First-principles data

Compound; Symmetry; Case; Functional; Remark; Surface energy [J/m²]
hexagonal Zr2Co3Ga; P63/mmc, #194; (20-23) surface; DFT (r2SCAN); -; 2.1
InBi2Te; P4/mmm; (100) surface; r2SCAN+rVV10; -; 0.4
tetragonal MgZr2Ga2; P4/mbm, #127; (1 0 0) surface; DFT (r2SCAN); -; 1.7
α-GaN; -; (10-10) surface; r2SCAN+rVV10; -; 2.1
NaNi4H8; I-4m2; (310) surface, no spin; DFT (r2SCAN); perhaps lowered by a distortion; 0.6
monoclinic Bi2TeO6; P21/c, #14; (1 1 0) surface; DFT (r2SCAN); -; 0.9
PaSc2Fe; Cmcm; (023) surface, no spin; DFT (r2SCAN); -; 1.4
ZnAl4As4Se; R3m; (11-20) surface; DFT (r2SCAN); -; 0.8
NbWMo; Fmm2; (113) surface; DFT (r2SCAN); -; 3.0
orthorhombic CuInSnSe4; Imma, #74; (0 0 1) surface; DFT (r2SCAN); -; 0.3
WSeCl3; C2/m; (001) surface; DFT (r2SCAN); -; 0.0
Tl8S3Cl2; C2/m; (20-1) surface; r2SCAN+rVV10; -; 0.3
YCu4Si3; P4/mmm; (102) surface; DFT (r2SCAN); -; 1.3
monoclinic Ag2In2TeSe3; C2, #5; (1 1 0) surface; r2SCAN+rVV10; -; 0.4
K2GeSe4; P21/c; (100) surface; r2SCAN+rVV10; -; 0.2
monoclinic Ag2ZnBr2Cl2; C2, #5; (0 1 0) surface; r2SCAN+rVV10; -; 0.2
HgTe; F-43m; (210) surface; DFT (r2SCAN); -; 0.2
tetragonal Cs5Te3; I4/m, #87; (0 0 1) surface; DFT (r2SCAN); may be polar; 0.2
tetragonal WRh6Sn; P4/mmm, #123; (0 0 1) surface; DFT (r2SCAN); -; 1.8
monoclinic Ga5P3Te3; Cm, #8; (1 3 -3) surface; DFT (r2SCAN); -; 0.5
orthorhombic BiMg2O2(AsO4); Cmcm, #63; (1 1 0) surface; DFT (r2SCAN); -; 0.9
Sr2Ga3Sn; Fmmm; (011) surface; DFT (r2SCAN); -; 0.9
tetragonal Zr4Ir; I4/m, #87; (2 1 0) surface; DFT (r2SCAN); -; 1.7
monoclinic As4S4; C2/c, #15; (1 0 -1) surface; r2SCAN+rVV10; -; 0.2
Ca3Mg5Si8O24; P1; (010) surface; DFT (r2SCAN); -; 1.1
tetragonal CaNi2Ge2; I4/mmm, #139; (1 0 2) surface, no spin; r2SCAN+rVV10; -; 1.4
monoclinic Ga2Se5; C2/m, #12; (2 0 -1) surface; DFT (r2SCAN); -; 0.0
hexagonal Li2BaPb3; P6/mmm, #191; (20-21) surface; DFT (r2SCAN); -; 0.5
monoclinic AuGaTeS; Cc, #9; (0 1 0) surface; r2SCAN+rVV10; -; 0.5
orthorhombic CaMg4Ir; Pmma, #51; (1 0 0) surface; DFT (r2SCAN); -; 0.8
orthorhombic Sc4Sb3S; Cmmm, #65; (0 1 0) surface; DFT (PBEsol); -; 0.6
Bi5Ti2O12; C2/m; (11-1) surface; DFT (r2SCAN); -; 0.5